Calculated properties

RP-type layered perovskite Sr₃Hf₂O₇, stress-free, space group Cmc21, the ideal Ruddlesden-Popper cell's axes a ≤ b by r²SCAN+rVV10 (remark: not checked against measurements) => avg. Hf polar shift ∥ a 0.010 angstrom, mean polar off-centring of hafnium along the b axis 0.010 angstrom, average c-axis polar displacement of hafnium atoms 0.000 angstrom, point-charge polarization with formal ionic charges 3.8 μC/cm²
perovskite SrHfO3 with 2 interstitial H and 1 Sr vacancy in 8 formula units, lowest arrangement found, stress-free, space group Pm, pseudocubic axes a ≤ b ≤ c by LDA (remark: not checked against measurements; includes local shifts around the defects) => avg. Hf polar shift ∥ a 0.050 angstrom, mean polar off-centring of hafnium along the b axis 0.000 angstrom, average c-axis polar displacement of hafnium atoms 0.013 angstrom, point-charge polarization with formal ionic charges 6.8 μC/cm²